Calculated properties

Formula, Space group, Case, Functional, Remark, Density of states N(E) averaged over approximately EF ± 0.4 eV [states/eV per atom]
A15 Mo3Ge, Pm-3n, -, DFT (LDA), -, 0.497
NbWSSe3, P3m1, "Bi substituting for Se (site 2 of 3), 16.7% Bi", r²SCAN+D3(BJ), doubtful, 0.508